| Crystal | Symmetry | Case | Functional | Work function [eV] |
|---|---|---|---|---|
| (11-20)-oriented Zr2Pd3NiAl2 surface | P3m1, no. 156 | slab thickness = 8.4 Å | DFT-PBEsol | 4.37 |